DFT results

crystal & space group & method & shear modulus [GPa] & Young's modulus [GPa] \\
\hline
indium selenide chloride & P2$_1$/c & r²SCAN+rVV10 & 12 & 31 \\